Simulation summary

Formula & System & Method & Remark & ⁶⁷Zn quadrupole coupling C_Q (eQV_zz/h) [MHz] & Quadrupole asymmetry parameter η \\
\hline
amorphous InGaZnO4 & Zn atom (bonded to 3 O at 1.89 to 1.93 Å), defect-free, quenched sample 1 & DFT (r2SCAN) & such values missed their lab check; a learned potential made the glass & 50.4 & 0.14 \\